Computed values

## PtTe2 in P-3m1, +2.25% shear strain between [1-100] and [11-20]
DFT-PBEsol results
remark: without LO-TO splitting
highest zone-center phonon: 173 cm-1